Calculated properties

AsLaNiRhSn (P4/nmm), (100) facet, 8.6 Å thick film; r²SCAN; work function Φ: 4.0 eV